DFT results

rev-vdW-DF2 predicts that (CH₃)₃CNH₂(ads) → (CH₃)₃CNH(ads) + H(ads) on Mo(110) at a (CH₃)₃CN precoverage of 2.9 nm⁻² (1.75 nm² cell) has a d_TS(N-H), breaking bond of 1.44 Å, an imaginary frequency of the transition state (magnitude, rigid slab) of 1329 1/cm, a q_ads(TS), net Bader charge of -0.45 e and an E_ZPE(TS) − E_ZPE(IS) of -0.22 eV. LAK on r2SCAN geometries gives a Zn atom (bonded to 4 O; 2.33 Å from the defect) at an O vacancy (charge +2; the missing O was bonded to 4 Zn; nearest metals Zn at 2.2 Å, Zn at 2.2 Å, Zn at 2.3 Å, Zn at 2.6 Å and In at 2.9 Å) in amorphous oxide of In and Zn in the atomic ratio 1:5 (remark: such values missed their lab check; a learned potential made the glass) a ⁶⁷Zn quadrupole coupling C_Q (eQV_zz/h) of 24.5 MHz. LAK on r2SCAN geometries gives an O atom (bonded to 3 In; 3.46 Å from the defect) at interstitial H (charge +1; as a hydroxyl; nearest metals In at 2.6 Å, In at 2.8 Å, In at 2.9 Å, In at 2.9 Å and In at 3.1 Å) in amorphous In-Zn oxide (In:Zn = 5:1) (remark: such values missed their lab check; a learned potential made the glass) an electric quadrupole coupling constant C_Q of the O-17 nucleus of 4.72 MHz. RPBE predicts that SiC in F-43m (in tension along [221], other stresses relaxed) (remark: the same calculation in r2SCAN missed its lab check) has a tensile σ_ideal (first true-stress peak) of 44.3 GPa. LAK on r2SCAN geometries predicts that an O atom (bonded to 4 In at 2.12 to 2.37 Å) in am-In₂O₃ (defect-free, quenched sample 7) (remark: such values missed their lab check; a learned potential made the glass) has an electric quadrupole coupling constant C_Q of the O-17 nucleus of -1.71 MHz. RPBE//rev-vdW-DF2 gives NiCp(NO) adsorbed on Ni-terminated δ-Ni2Si(100) (axes b < a < c) precovered with 22.9 Ni per nm² (1.05 nm² cell) (remark: the same calculation in rev-vdW-DF2 missed its lab check on clean surfaces) an adsorption energy, with more negative values meaning stronger binding of -1.83 eV. rev-vdW-DF2 with HSE06 band edges predicts that Hf substituting for Ga (HfGa) in ordered Ga₀.₂₅Al₀.₇₅P in P-43m (an ordered alloy, with the pure elements as reservoirs) (remark: not checked against measurements) has a formation energy (E_F = E_g/2) of 0.46 eV and a most stable charge state with the Fermi level at midgap of 1 e. rev-vdW-DF2//r2SCAN+rVV10 predicts that the reaction O-Y(MeCp)2* + O3 → O-Y(MeCp)(MeCpO3)* (oxidant's insertion; following O-H* + Y(MeCp)3 → O-Y(MeCp)2* + MeCpH; the grafted Y is bonded to one O and one OH of the surface) on α-cristobalite SiO₂(101) terminated by 4.9 non-geminal single silanol groups per nm² (1.63 nm² cell) (remark: not checked against measurements; an electron probably moves on adsorption; its electronic state is in doubt; one determinant describes ozone poorly; the surface has already gained unpaired spins) has a barrier height referenced to the adsorbed state of 0.20 eV. HSE06 gives the N vacancy (VN) in cubic boron nitride (net spin 0 μB at charge +3 and 1 μB at charge +2) a mass-weighted atomic displacement between the relaxed +3 and +2 charge states of 0.89 amu^½ Å and a max. atomic displacement, +3/+2 of 0.13 Å. harmonic transition-state theory on optB88-vdW//rev-vdW-DF2 gives the reaction Ru(chd)(CO)3* → Ru(chd)(CO)2* + CO* on Al/Ru-terminated RuAl(110) (chd: 1,3-cyclohexadiene) (remark: the same calculation in rev-vdW-DF2 missed its lab check on barriers; the barrier may be too low, as DFT didn't follow the whole path) a log₁₀ of the forward rate constant k_f (s⁻¹) at 200 °C of 10.7, a log₁₀ of the forward rate constant k_f (s⁻¹) at 300 °C of 11.2, a log₁₀ of the forward rate constant k_f (s⁻¹) at 400 °C of 11.4, a log10 of the reverse rate coefficient in s⁻¹ per surface site at 300 °C, for unit coverages of the reacting species of 1.7 and a log10 of the reaction probability per gas-surface collision at 300 °C of 0.0. one-shot HSE06 on r2SCAN+rVV10 orbitals and geometries gives a vacuum-separated ZrO₂ (001) slab containing 6 cation planes and constructed from the antipolar orthorhombic structure (space group Pbca) (indexed on a 10.1 × 5.3 × 5.1 Å cell, bare, doped with 2 Al for Zr and 1 O vacancy per 53 Å² cell, dopants in the middle layers) (remark: not checked against measurements; the doped film is only metastable; the k-mesh can miss a band edge) an IP (surface with the higher vacuum level) of 7.85 eV, an ionisation energy on the lower-vacuum-level side of 7.51 eV, an electron affinity χ on the side with the higher vacuum level of 3.05 eV, an electron affinity of the surface with the lower vacuum level of 2.71 eV and a calculated E_gap (counting any surface states) of 4.80 eV. RPBE//rev-vdW-DF2 predicts that loss of CH₃ from adsorbed Ti(CH₃)Cl₃, giving TiCl₃* and CH₃*, on Al-terminated Al₃Ti(110) already carrying 3.6 CH₃CH(CH₂)CH₃ per nm² (1.4 nm² cell) (remark: the barrier may be too high, as the path starts above the reactants' lowest state; the layer rearranges into a higher form than its reference, and a lower one may exist; a lower path may have been missed; DFT didn't follow the whole path; the reactant is unbound in this method, so this means little) has an activation barrier relative to the adsorbed reactant of 2.47 eV. harmonic transition-state theory on RPBE//rev-vdW-DF2 predicts that the reaction WO(OH)Cl₂* + H* → WOCl₂* + H₂O* on the W(110) surface (remark: the path's real top is probably higher; only an estimate, as no saddle converged; further bonds break past the saddle) has a common logarithm of the rate constant of the forward reaction in s⁻¹ per site, at 200 °C and unit coverages of -3.7, a common logarithm of the rate constant of the forward reaction in s⁻¹ per site, at 300 °C and unit coverages of -0.9, a common logarithm of the rate constant of the forward reaction in s⁻¹ per site, at 400 °C and unit coverages of 1.1 and a log10 of the reverse rate coefficient in s⁻¹ per surface site at 300 °C, for unit coverages of the reacting species of 8.5. RPBE on rescaled r2SCAN geometries gives the Ta_Cu–F_Cu defect pair in copper in Fm-3m (108-site supercell, 2.01 Å apart, on lattice sites 2.53 Å apart, sharing 4 host neighbours) (remark: the same calculation in r2SCAN missed its lab check on indium's pairs in Cu and Ag; the interaction reaches far, so further shells and periodic images may matter) a binding energy (positive for attraction) of 0.579 eV. HSE06 ΔSCF on r2SCAN+rVV10 geometries gives a surface O atom (bonded to H and 3 La; donating an H bond to O; 0.1 Å below the adsorbate-free surface's top heavy atom) beside the adsorbed product of the step O-H* + O-Hf(C5H5)(NMe2)2* → (O)2Hf(C5H5)(NMe2)* + HNMe2 (earlier: HfCp(NMe2)3 binds at O-H and loses NMe2 as HNMe2) on hydroxylated hexagonal La2O3(0001), with 10.0 OH per nm² (coverage 0.83 per nm²) (remark: its lab check passed, but had no case like this; one of several forms of this termination; the surface is metastable, as it has a lower form; the product may have lower forms; a little less sure, as it converged slowly) an O 1s core ionization energy (relative to the vacuum level of the surface with no adsorbate, calibrated using one experimental peak) of 533.91 eV. HSE06 gives the vacancy–Hf complex (VAl–HfAl) in theta-aluminium oxide (charge +1, spin 3/2, on the Al site with 4 O at a mean 1.77 Å and the Al site with 4 O at a mean 1.77 Å, about Cs symmetry, nucleus: Al with 4 O at 1.74 to 1.80 Å, 1.8 Å from the atom with the most spin, mean of 2 alike) (remark: the ground state is unsure; the isotropic part lacks core polarization) a ²⁷Al Fermi contact coupling A_iso of -9.07 MHz and a ²⁷Al anisotropic hyperfine constant b (A∥ = a + 2b) of 0.42 MHz.